Simulation summary

[r2SCAN+rVV10] AgSbO3 (P-31c, no. 163): mass density = 6.77 g cm⁻³, energy relative to competing phases = 26 meV atom⁻¹, cohesive energy Ec = 4.07 eV per atom
[vdW-DF-cx] MgAl2H8 (C2, no. 5), without spin polarization: mass density = 1.34 g cm⁻³; vs measured: MgAl2H8 (P-3m1): density 1.1 g/cm³